First-principles data

Calculations on Nb6Cr2Sn (space group Imm2) ((001) biaxial strain, ε = +3%) with r²SCAN yield a distance from Nb to its farthest first-shell neighbor of 3.343 Å and a perpendicular strain ε_⊥ along the (001) normal of -2.744 %.